{"formula": "milotaite (PdSbSe)", "xc": "r2SCAN, intrinsic part, bands filled at 300 K", "unconventional spin Hall conductivity (r²SCAN, spin polarisation along the spin flow) [ħ/e S/cm]": 114, "spin Hall conductivity (r2SCAN) [ħ/e S/cm]": 210}
{"formula": "Al₃Ta₂Hf₂", "sg": "P6/mmm", "xc": "r2SCAN meta-GGA", "mass density [g/cc]": 10.70, "energy relative to competing phases [meV/atom]": -11, "E_coh [eV atom⁻¹]": 6.04, "DOS at EF [per eV per atom]": 0.47}